First-principles data

Al₂Ta₅C₃ in R3̄m, on the lattice of Hf5Al2C3 by DFT-PBEsol => density of states within about 0.2 eV of the Fermi level 0.399 states/eV per atom
β-brass (ZnCu) in Pm3̄m by DFT (LDA) => density of states within about 0.2 eV of the Fermi level 0.236 states/eV per atom, mean Fermi velocity 13.74 10⁵ m/s
Nd2O2Te in P-3m1 by DFT-PBE => density of states within about 0.2 eV of the Fermi level 4.833 states/eV per atom, spin polarisation near the Fermi level 99.55 %, largest spin moment on one atom 3.038 μB
AuCr₂ in I4/mmm, on the lattice of Cr2Tl by DFT-PBE => density of states within about 0.2 eV of the Fermi level 1.330 states/eV per atom, mean Fermi velocity 2.553 10⁵ m/s
FeSr₂SeO₆ in Fm3̄m by DFT-PBEsol => density of states within about 0.2 eV of the Fermi level 0.100 states/eV per atom, spin polarisation near the Fermi level 34.23 %, largest spin moment on one atom 3.507 μB
NbVS₄, 2D sheet by optB86b-vdW => density of states within about 0.2 eV of the Fermi level 0.886 states/eV per atom
AlAg in P6̄m2, +1.6% biaxial strain in the (0001) plane, other dimensions held by SCAN => density of states within about 0.2 eV of the Fermi level 0.254 states/eV per atom, mean Fermi velocity 9.811 10⁵ m/s, energy relative to the unstrained cell 5.692 meV/atom, mean in-plane stress, positive in tension 3.546 GPa
NiCo₂V₃Si₃ in P3m1, +1.6% uniaxial strain along [1-100] by DFT-PBEsol => density of states within about 0.2 eV of the Fermi level 0.525 states/eV per atom, spin polarisation near the Fermi level 24.73 %, largest spin moment on one atom 0.444 μB
Co3Pd2Ge2Si3 in Cmmm, at 2 GPa by DFT-PBEsol => density of states within about 0.2 eV of the Fermi level 0.512 states/eV per atom
ZrTiN2 in P4/mmm, +0.5% biaxial strain in the (110) plane by DFT-PBE => density of states within about 0.2 eV of the Fermi level 0.413 states/eV per atom, mean Fermi velocity 7.357 10⁵ m/s, energy relative to the unstrained cell 1.060 meV/atom, mean in-plane stress, positive in tension 2.984 GPa
Cd₂Ni₃Co₃N₂ in Pmmm, +4.5% uniaxial strain along [100], other dimensions held by DFT-r2SCAN => density of states within about 0.2 eV of the Fermi level 0.468 states/eV per atom, spin polarisation near the Fermi level -57.74 %, largest spin moment on one atom 1.447 μB
NbSiC₂ in P3m1, -2.4% biaxial strain in the (0001) plane, other dimensions held by DFT-PBE => density of states within about 0.2 eV of the Fermi level 0.272 states/eV per atom, energy relative to the unstrained cell 20.86 meV/atom, mean in-plane stress, positive in tension -11.57 GPa
WCoCa₂S₆ in Fm3̄m, at 8 GPa by AM05 (remark: doubtful) => density of states within about 0.2 eV of the Fermi level 0.533 states/eV per atom, spin polarisation near the Fermi level 22.71 %
Ag in Fm3̄m, -1% uniaxial strain along [001] by DFT-PBE => density of states within about 0.2 eV of the Fermi level 0.275 states/eV per atom, mean Fermi velocity 13.94 10⁵ m/s, energy relative to the unstrained cell 0.091 meV/atom, uniaxial stress, positive in tension -0.358 GPa
MnPSe₃, 2D sheet by DFT (LDA) (remark: not the ground state) => density of states within about 0.2 eV of the Fermi level 0.404 states/eV per atom, spin polarisation near the Fermi level 61.88 %, largest spin moment on one atom 4.308 μB
Ag₃Co in P6̄m2, -1% biaxial strain in the (0001) plane by RPBE => density of states within about 0.2 eV of the Fermi level 0.689 states/eV per atom, mean Fermi velocity 4.660 10⁵ m/s, spin polarisation near the Fermi level -58.76 %, largest spin moment on one atom 1.850 μB
PdPt3 in R-3m, on the lattice of PdNi3 by DFT-PBEsol => density of states within about 0.2 eV of the Fermi level 1.177 states/eV per atom, mean Fermi velocity 5.363 10⁵ m/s
TaSiC₂ in P3m1, -1.5% biaxial strain in the (0001) plane, other dimensions held by DFT-PBEsol => density of states within about 0.2 eV of the Fermi level 0.235 states/eV per atom, energy relative to the unstrained cell 9.651 meV/atom, mean in-plane stress, positive in tension -7.893 GPa
CrW₄ in R3̄m, -3% biaxial strain in the (11-20) plane, other dimensions held by DFT-PBE => density of states within about 0.2 eV of the Fermi level 0.536 states/eV per atom, energy relative to the unstrained cell 63.89 meV/atom, mean in-plane stress, positive in tension -23.58 GPa
C54 TiSi₂, +2.4% uniaxial strain along [010], other dimensions held by DFT-PBE (remark: doubtful: the average over energy may be far from the value at the Fermi level itself, and can even change the other way) => density of states within about 0.2 eV of the Fermi level 0.383 states/eV per atom
B2 RhAl in Pm3̄m by optB88-vdW (remark: doubtful) => density of states within about 0.2 eV of the Fermi level 0.285 states/eV per atom
Cu₂Sr₂SiGe in Pmm2, +2% biaxial strain in the (001) plane by DFT-r2SCAN => density of states within about 0.2 eV of the Fermi level 0.473 states/eV per atom
CrTaC2 in P4/mmm, on the lattice of VTaC2 by DFT-PBE => density of states within about 0.2 eV of the Fermi level 0.518 states/eV per atom, mean Fermi velocity 3.369 10⁵ m/s, spin polarisation near the Fermi level 44.94 %, shear modulus (Hill average) 183.9 GPa, Young's modulus (Hill average) 450.8 GPa, elastic constant C11 545.4 GPa
La₂MgGe₂ in P4/mbm, on the lattice of MgY2Ge2 by DFT-PBEsol => density of states within about 0.2 eV of the Fermi level 0.414 states/eV per atom
ReWSe₃Te in P3m1, at 6 GPa by r²SCAN+rVV10 => density of states within about 0.2 eV of the Fermi level 0.513 states/eV per atom
ordered HfS₁.₅Te₀.₅ in P3m1 by rVV10 => density of states within about 0.2 eV of the Fermi level 0.402 states/eV per atom
VNbTaN₃ in P3m1, +1% uniaxial strain along [1-100] by MS2 => density of states within about 0.2 eV of the Fermi level 0.088 states/eV per atom
TiZrPTe2, sheet, +1.2% uniaxial strain in its plane, at right angles to a shortest lattice vector by PW91 => density of states within about 0.2 eV of the Fermi level 0.437 states/eV per atom
MoSeTe, 2D sheet, +1.5% biaxial strain in its plane by r²SCAN+rVV10 (remark: doubtful) => density of states within about 0.2 eV of the Fermi level 0.150 states/eV per atom
rhombohedral V₂O₃, +3% shear strain between [0001] and [1-100] by DFT (LDA) (remark: doubtful) => density of states within about 0.2 eV of the Fermi level 0.429 states/eV per atom, spin polarisation near the Fermi level 6.90 %
TaTi in R3̄m by WC => density of states within about 0.2 eV of the Fermi level 1.512 states/eV per atom, mean Fermi velocity 4.162 10⁵ m/s
TiSTe, 2D sheet by r²SCAN+SOC (remark: doubtful) => density of states within about 0.2 eV of the Fermi level 0.280 states/eV per atom